Simulation summary

Task: estimate the r2SCAN meta-GGA result for interstitial Ni diffusion in N1 W2 (I41/amd).
Answer: nickel Bader net charge in the minimum-energy state -0.88 e, magnetic moment of Ni in the lowest-energy state 0 μB, ground-state relaxation volume 15.3 Å3 and shortest Ni-W distance in the lowest-energy state 2.21 Å

Q: What does r2SCAN meta-GGA give for the point defect Ni_Rh in Rh1 Si1 (Pnma)?
A: The QTAIM atomic charge q(Ni) is -0.23 e, the magnetic moment on the Ni atom is 0 μB, the relaxation volume is -2.9 Å3, the nearest Ni–Si separation is 2.36 Å and the nearest Ni–Rh separation is 2.77 Å.

Task: estimate the r2SCAN meta-GGA result for the point defect Ni_i in Mo1 P1 (P-6m2).
Answer: QTAIM atomic charge q(Ni) -0.48 e, magnetic moment on the Ni atom 0 μB, relaxation volume 11.7 Å3, nearest Ni–P separation 2.04 Å and nearest Ni–Mo separation 2.54 Å

Task: estimate the r2SCAN meta-GGA result for the point defect Ni_i in Si2 Zr1 (Cmcm).
Answer: QTAIM atomic charge q(Ni) -1.17 e, magnetic moment on the Ni atom 0 μB, relaxation volume 8.4 Å3 and nearest Ni–Si separation 2.22 Å